Simulation summary

Within r2SCAN+D3(BJ)-ATM, Zn<sub>4</sub>YSr<sub>3</sub> (P4/mmm) is found to have a ΔE<sub>f</sub> of -0.21 eV/atom.

Within PBEsol, a (100) slab of PbFCl-type NdSeF (4.0 Å slab) is found to have a net magnetic moment μ of 1.00 μB per atom.

Within PBEsol, MnFeNi2 (R3m) (remark: doubtful) is found to have a cell volume per atom of 10.3 Å^3/atom.

A (001) slab of MoV (Fd-3m) (10.6 Å slab) was studied in LDA+SOC (remark: doubtful), where its net magnetic moment μ equals 0.27 μB per atom.

Within rev-vdW-DF2, Bi substituting for Sc (8-fold site) in Sc<sub>5</sub>Si<sub>3</sub> (P6<sub>3</sub>/mcm) (x_Bi = 10%) is found to have a density of states within about 0.4 eV of the Fermi energy of 0.728 states/eV per atom.

A neutral Y-on-Ag antisite defect in Ag<sub>6</sub>Y<sub>2</sub>Ca (P6/mmm) (27-atom host supercell, chemical potentials taken from the elemental phases) was studied in r2SCAN, where its formation energy equals 1.02 eV.

Within rVV10, a nanosheet of Mo<sub>2</sub>Nb<sub>2</sub>S<sub>3</sub>Se<sub>5</sub> (Cm) (2-layer) is found to have a density of states within about 0.2 eV of the Fermi energy of 0.415 states/eV per atom.

Within GAM, a neutral Ta vacancy (site 2 of 2) in Ta2NbW3C6 (Cm) (24-atom cell, from the pure elements) (remark: doubtful: it includes the strain energy of another functional's geometry) is found to have a formation energy of 5.38 eV.

Within r2SCAN, a (010) slab of InMgLiO<sub>3</sub> (Imm2) (10.7 Å slab) is found to have an E<sub>vac</sub> − E<sub>VBM</sub> of 5.60 eV.

Within LDA, a neutral Mg vacancy defect (next to 3 Se and 1 Te) in Cd<sub>3</sub>MgSe<sub>2</sub>Te<sub>2</sub> (P3m1) (48-site supercell) (remark: doubtful: the moment doesn't fit the electron count, so bands are partly filled on this k-mesh) is found to have a total magnetization of the cell of 1.117 μB and a highest spin magnetic moment among all atomic sites of 0.208 μB.

Within r2SCAN, Ni substituting for Li in Na2Li2SrP2 (R-3m) (1 in 14) is found to have a total magnetization of the cell of 1 μB and a highest spin magnetic moment among all atomic sites of 0.718 μB.

Ga<sub>2</sub>ScLa (Fm-3m) was studied in PET-OMat-S (machine-learned potential), where its longitudinal wave speed c<sub>L</sub> in a polycrystal equals 4.196 km/s, its transverse acoustic velocity v<sub>T</sub> in polycrystalline form equals 2.272 km/s and its elastic-constant Debye temperature T<sub>D</sub> equals 265.1 K.

Zn<sub>4</sub>HgS<sub>3</sub>Te<sub>2</sub> (R3m) was studied in PBEsol, where its single-crystal elastic constant C44 equals 20.47 GPa, its polycrystalline Poisson's ratio ν (Hill average) equals 0.325, its longitudinal wave speed c<sub>L</sub> in a polycrystal equals 4.027 km/s, its transverse acoustic velocity v<sub>T</sub> in polycrystalline form equals 2.051 km/s and its elastic-constant Debye temperature T<sub>D</sub> equals 237.7 K.

Be<sub>2</sub>SrP<sub>2</sub> (I4/mmm) was studied in PET-MAD-S 1.6+D3(BJ) (machine-learned potential), where its frequency of the lowest Γ-point optical mode (negative values denote imaginary frequencies) equals 128.0 cm-1.

Within r2SCAN, a neutral Pt-on-Rh antisite defect (site 2 of 3) in PtRh<sub>6</sub>Mn (Pmmm) (32-site supercell) is found to have a mean radial displacement of the defect's first coordination shell (positive outward) of 0.017 angstrom and a largest displacement magnitude among host-lattice atoms of 0.020 angstrom.

NbW3Co3NiGe4 (Pm) was studied in SevenNet-0 (machine-learned potential), where its ΔE<sub>f</sub> equals -0.20 eV/atom.

Within r2SCAN, As substituting for Si (site 2 of 3) in CoSi<sub>4</sub> (P3<sub>1</sub>21) (sublattice concentration 1/24) is found to have an energy of substitution of 0.18 eV.

A (001) slab of NiPt<sub>8</sub> (I4/mmm) (7.7 Å slab) was studied in optB88-vdW, where its net magnetic moment μ equals 0.21 μB per atom.

Within WC, GaMn<sub>2</sub>Mo (P4/mmm) (remark: doubtful: it includes the strain energy of another functional's geometry) is found to have a ΔE<sub>f</sub> of 0.06 eV/atom.

Ag substituting for Ni in Ni<sub>2</sub>SrGe (P6<sub>3</sub>/mmc) (sublattice concentration 1/16) was studied in PBEsol, where its density of states within about 0.4 eV of the Fermi energy equals 0.603 states/eV per atom.

Within r2SCAN, the neutral N interstitial in ordered Ba<sub>0.5</sub>Ca<sub>0.5</sub> (R-3m) (32-site supercell) is found to have a largest displacement magnitude among host-lattice atoms of 0.400 angstrom.

A neutral Al-on-Sc antisite defect (site 2 of 4) in AlSc<sub>4</sub>YN<sub>6</sub> (Pm) (24-atom host supercell, chemical potentials taken from the elemental phases) was studied in rev-vdW-DF2 (remark: doubtful: it includes the strain energy of another functional's geometry), where its formation energy equals 2.07 eV.

Ba2MgGa2As4 (C2/m) was studied in PBEsol, where its ΔE<sub>f</sub> equals -0.73 eV/atom.

The (001) surface of LaBiO4 (C2/c) (6.2 Å film) was studied in LDA (remark: doubtful: it includes the strain energy of another functional's geometry), where its γ<sub>surf</sub> equals 1.13 J m⁻².

A (11-20) slab of IrB (P-6m2) (13.6 Å slab) was studied in SOGGA, where its γ<sub>surf</sub> equals 2.74 J m⁻².

Within HSE06, a (110) slab of Ni<sub>2</sub>Gd<sub>2</sub>Mg<sub>3</sub> (Cmmm) (11.4 Å slab) is found to have an electron work function of 3.37 eV.

Within HSE06, W substituting for In in InPd (Pm-3m) (sublattice concentration 1/16) is found to have a density of states within about 0.4 eV of the Fermi energy of 0.382 states/eV per atom.

Hf substituting for Ti in TiW7 (P4/mmm) (1 in 4) was studied in r2SCAN, where its energy of substitution equals 0.62 eV.

Ni<sub>4</sub>ZrHf<sub>2</sub>Si<sub>4</sub> (C2/m) was studied in HSE06, where its density of states within about 0.4 eV of the Fermi energy equals 0.246 states/eV per atom.

A nanosheet of ZrS<sub>2</sub>I<sub>2</sub> was studied in HSE06, where its CBM depth below vacuum equals 4.34 eV.

Within MEAM (force field), MnFe3Co (Cm) is found to have a cell volume per atom of 11.6 Å^3/atom.

pyrochlore iridate Ir<sub>2</sub>Y<sub>2</sub>O<sub>7</sub> was studied in PBEsol, where its cell volume per atom equals 11.7 Å^3/atom.